[r2SCAN] Gd2Re3Os [P63/mmc, #194]: volume = 18.6 Å³/atom
[r²SCAN+rVV10] erlichmanite (OsS2), (111) slab: surface energy per unit area = 2.10 J/m2